RPBE on r2SCAN geometries gives Te_Ru at the unstable stacking fault along the 1/3[$\bar{1}$2$\bar{1}$0] slip path on (10$\bar{1}$0) in ruthenium (P6$_{3}$/mmc) (remark: not checked against measurements) a ΔE$_{seg}$ (site adjacent to the fault plane, nearest position, negative = segregation favored) of -0.892 eV.
HSE06 on r2SCAN geometries gives Ge_Si at the (111) extrinsic stacking fault in silicon carbide (F$\bar{4}$3m) (charge state 0) (remark: not checked against measurements) a ΔE$_{seg}$ (site adjacent to the fault plane, nearest position, negative = segregation favored) of 0.015 eV and a ΔE$_{seg}$ (most favorable site near the fault, negative = segregation favored) of -0.018 eV.